First-principles data

harmonic transition-state theory on RPBE//rev-vdW-DF2 gives SiHCl3* scission to SiCl3* + H* on Si-terminated RhSi (011) (MnP structure type, axis convention b < a < c) precovered by 7.6 Cl nm⁻² (1.58 nm² cell) (remark: the layer rearranges into a higher form than its reference, and a lower one may exist; may be too fast, as any rise to the separated fragments isn't counted; the reactant is unbound in this method, so this means little) a log10(kf/s⁻¹) at 200 °C of -16.2, a log10(kf/s⁻¹) at 300 °C of -11.5 and a log10(kf/s⁻¹) at 400 °C of -8.1.